[LAK] Al2B3N3P2 [Cm, No. 8], external pressure of 15 GPa: hole eff. mass (directional harmonic avg.) = 0.442 m_0
[GGA-PBE] Zr3N2O3 [Cmc21], -0.75% biaxial strain in the (001) plane: hole eff. mass (directional harmonic avg.) = 1.756 m_0, E_strain = 1.950 meV atom⁻¹, average in-plane normal stress (+ tensile, − compressive) = -2.669 GPa
[GGA-PBEsol] MoS2, nanosheet, in-plane ε_xx = ε_yy = +2.4%: hole eff. mass (directional harmonic avg.) = 2.170 m_0, E_strain = 16.97 meV atom⁻¹, average in-plane stress (tensile positive) = 3.813 N/m
[GGA-PBEsol] HSnPO3, nanosheet, uniaxial ΔL/L_0 = +2.25% along the in-plane direction orthogonal to a shortest lattice vector: hole eff. mass (directional harmonic avg.) = 1.455 m_0, E_strain = -0.083 meV atom⁻¹, 2D uniaxial stress σ (positive in tension) = 0.195 N/m
[r²SCAN] Hf2ZrTiO8 [Pmm2], at 4.5 GPa: hole eff. mass (directional harmonic avg.) = 1.600 m_0
[r²SCAN] Ba2HfPbO6 [P4/mmm, No. 123], -1.2% uniaxial strain parallel to [001] (remark: doubtful): hole eff. mass (directional harmonic avg.) = 0.587 m_0
[LDA] SnSi2Ge3 [I-4m2, No. 119] (remark: doubtful: the gap is so narrow that the bands may be inverted): hole eff. mass (directional harmonic avg.) = 0.110 m_0
[PW91] Cs4BiTaCl12 [P-3m1, No. 164]: hole eff. mass (directional harmonic avg.) = 2.836 m_0
[GGA-PBEsol] ScInGa2O6 [P3m1, No. 156], +0.5% biaxial strain parallel to (0001) (remark: doubtful): hole eff. mass (directional harmonic avg.) = 0.683 m_0
[r2SCAN+rVV10] Sn2Ge2SSe3 [Pm, No. 6]: hole eff. mass (directional harmonic avg.) = 0.432 m_0
[GGA-PBEsol] LuTaCl8 [P2, No. 3] (remark: doubtful): hole eff. mass (directional harmonic avg.) = 2.207 m_0
[GGA-PBE] ScIn2AlN4 [P4mm, No. 99], uniaxially strained by +2.4% along [110], zero transverse strain: hole eff. mass (directional harmonic avg.) = 0.720 m_0, E_strain = 5.261 meV atom⁻¹, uniaxial stress (tension positive) = 5.966 GPa